Calculated properties

Formula	Symmetry	Case	experimental value	Theory	Remark	Result
Se8TaW3	Pmm2	(010) biaxial strain, ε = +0.8%	-	r2SCAN+D3(BJ)	-	lattice constant a 3.366 Å; lattice constant b 12.92 Å; lattice constant c 5.833 Å; density 8.933 g/cm³; mean distance to the nearest neighbour 2.544 Å; shortest distance from W to its first shell of neighbours 2.537 Å
Cd2STe	R3m	38% unlike-species pairs, R3m ordering	-	SevenNet-l3i5 (machine-learned potential)	-	formation energy -0.51 eV per atom
TaMo3Se6Te2	P-6m2	-	-	r2SCAN+D3(BJ)	-	density of states within about 0.4 eV of the Fermi level 0.261 states/eV per atom
CrInPt2	P4/mmm	(001) biaxial strain, ε = -1.2%	-	MACE-MPA-0 (machine-learned potential)	-	volume 16.3 Å³ per atom
MgN4Sn3	Pm-3m	-	-	r2SCAN	-	Poisson's ratio (Hill average) 0.256; longitudinal speed of sound in a polycrystal 6.476 km/s; transverse speed of sound in a polycrystal 3.709 km/s; elastic Debye temperature 525.2 K
BiCs3CuRb2Sb	R3m	-	-	HSE06	-	volume 44.1 Å³ per atom
Cu2AlBS4	Aem2	-	-	r2SCAN	-	onset of strong absorption (10 per μm) 2.708 eV; reflectance at 589 nm 26.06 %; refractive index at 589 nm 3.084; extinction coefficient at 589 nm 0.057; refractive index at 193 nm 2.846; extinction coefficient at 193 nm 1.322
C10H34N4Li2O22P4	P-1	-	-	HSE06+D3	doubtful	electron effective mass 4.81 electron masses
Cd2O4SnZn	P2/m	at a pressure of 16 GPa	-	TPSS	-	density of states within about 0.2 eV of the Fermi level 0.103 states/eV per atom
TiRh7	Fm-3m	-	-	r2SCAN	doubtful: the k-mesh, or the interpolation on it, may be too coarse	density of states within about 0.2 eV of the Fermi level 0.838 states/eV per atom
CdGa4Se7	C2/c	-	-	PBEsol	-	formation energy -0.49 eV per atom
AuCaGeNaS4	C2	(010) biaxial strain, ε = -1.5%	-	mBEEF	-	theoretical band gap 2.22 eV
La4OTl2	I4/mmm	-	-	PBEsol	-	bulk modulus 59 GPa
Br6IrZn	P-3	-	-	r2SCAN	-	formation energy -0.62 eV per atom
Na2Ga2SeTe3	Fmm2	-	-	PBEsol	-	theoretical band gap 0.36 eV
Zr8Cu2FeNi	P422	+1.8% shear strain between [001] and [110]	-	r2SCAN	-	density of states within about 0.4 eV of the Fermi level 1.165 states/eV per atom; energy relative to the unstrained cell 0.452 meV/atom; shear stress 0.439 GPa
Cu7Au2	P-31m	-	-	r2SCAN	-	formation energy 0.03 eV per atom
S4Se2Sn2Ti	Cm	using the ZrSn2S4Se2 cell parameters	-	LDA	-	theoretical band gap 0.18 eV
HoMn2	Fd-3m	-	HoMn2 (C15 cubic Laves, Fd-3m): saturation moment per atom = 2.15 μB (4 K, net of Ho and Mn sublattices, neutron profile refinement)	LDA (VWN)	doubtful	magnetic moment 1.04 μB per atom
AcCsSe2	P63/mmc	-	-	r2SCAN	-	theoretical band gap 2.87 eV
AlPd6Sb	Amm2	-	-	r2SCAN+SOC	-	density of states within about 0.4 eV of the Fermi level 0.427 states/eV per atom
Cu6TaVTe8	P-4m2	-	-	HSE06	-	theoretical smallest direct gap 1.556 eV
La2NaTe4Tl	P2/m	-	-	vdW-DF-cx	doubtful	electron effective mass 0.58 electron masses
Na3Te4V	I-43m	-	-	PET-OMAD-S (machine-learned potential)	-	shear modulus (Hill average) 4.43 GPa; Young's modulus (Hill average) 12.29 GPa; elastic constant C11 26.42 GPa; elastic constant C12 13.89 GPa; elastic constant C44 3.51 GPa; Poisson's ratio (Hill average) 0.387
Ir3O8Si	Immm	-	-	TM	doubtful: it includes the strain energy of another functional's geometry	formation energy -1.24 eV per atom
AsGa5N2Sb2	I-4m2	-	-	PBEsol	-	formation energy 0.03 eV per atom
Hg2MgTe3	Cc	-	-	HSE06	-	theoretical smallest direct gap 1.014 eV; hole mass (harmonic mean over directions) 0.190 m_e
Sn2SiSSe5	P3m1	-	-	mBEEF	doubtful: it includes the strain energy of another functional's geometry	formation energy -0.26 eV per atom
Cu2Ga4In	C2/m	-	-	PBEsol	-	volume 17.0 Å³ per atom
As2Ge3Sb	C2/m	-	-	r2SCAN+D3(BJ)	-	volume 24.8 Å³ per atom
Mn2Ni3PtRu2	C2/m	-	-	PBEsol	-	density 11.55 g/cm³; mean distance to the nearest neighbour 2.560 Å; lattice constant a 8.994 Å; lattice constant b 5.132 Å; lattice constant c 5.121 Å; β of the conventional cell 123.8 °
BeHg3Se2Te2	Cmm2	-	-	PET-MAD-S 1.6+D3(BJ) (machine-learned potential)	-	lowest optical phonon at the zone centre (negative if imaginary) 10.98 cm⁻¹